Computed values

According to r2SCAN meta-GGA, S at the Σ17 (530)[001] symmetric tilt grain boundary in bcc Mo (1.15 solute atoms per nm²) (remark: this method missed its lab check) has a segregation energy from its most stable site in bulk Mo (negative if bound) (most stable site) of -2.52 eV.